Calculated properties

[r2SCAN meta-GGA] 2H-molybdenum(IV) sulfide (P63/mmc, hexagonal), sulfur-site fluorine adjacent to sulfur-site carbon, 2H polytype, at the measured lattice, charge 0, C3v symmetry, local vibrational mode: the highest of 2: fraction of the mode's kinetic energy localized on the defect's C atom = 0.85, fraction of the mode's kinetic energy localized on the defect's F atom = 0.10, fraction of the mode's kinetic energy on a Mo atom 2.00 Å from the defect's C atom = 0.02, angle between the c axis and the displacement of the defect C atom = 2 deg